Computed values

Within optB88-vdW, MgIn2O4 [Cmcm] (remark: doubtful: it includes the strain energy of another functional's geometry) is found to have an E_f of -2.0 eV per atom. SbGaO3 [Pcca] was studied in WC (remark: doubtful: it includes the strain energy of another functional's geometry), where its E_f equals -1.5 eV per atom.